[r2SCAN+rVV10] shorted SrRuO3(001)/PbTiO3(001)/SrRuO3(001) MFM stack (tetragonal P4mm ferroelectric, SrO electrode termination), 17 cation planes thick, ending in TiO2, cubic perovskite SrRuO3 strained to fit the film, abrupt single-domain model, with Nb in place of all the outermost cations at its top interface, polarized away from the top interface, at the interface that the polarization points toward (remark: not checked against measurements): surface density of contacts between the film's Ti and the electrode's O = 6.6 per nm², shortest contact distance between film Ti and electrode O atoms = 1.80 Å, avg. contact length, film Ti to electrode O = 1.80 Å, surface density of contacts between the film's O and the electrode's Sr = 26.6 per nm², shortest contact distance between film O and electrode Sr atoms = 3.00 Å, avg. contact length, film O to electrode Sr = 3.00 Å